When a neutral P atom on N's site in H-covered GaN(0001)-2×2 with N adatoms (1.05 nm² cell) is calculated with HSE06-D3(BJ)//r2SCAN+rVV10 (remark: r2SCAN+rVV10 missed its lab check), the segregation energy from the sixth atomic layer to an adatom's place (negative if favourable) is -2.20 eV, the segregation energy from the sixth atomic layer to the second atomic layer (negative if favourable) is -3.19 eV and the segregation energy from the sixth atomic layer to the fourth atomic layer (negative if favourable) is -0.25 eV.